Crystal  Case  Functional  Remark  Mixing enthalpy ΔH_mix with respect to BaSnPCl and BaZrPCl in the same 2D structure [meV per atom]
Ba4Cl4P4Sn3Zr  atomically thin sheet  SevenNet-l3i5 (machine-learned potential)  doubtful: the cell and its end members may not have kept one structure  -19.02
Ba2Cl2P2SnZr  atomically thin sheet  HSE  doubtful: it includes the strain energy of another functional's geometry  -103.4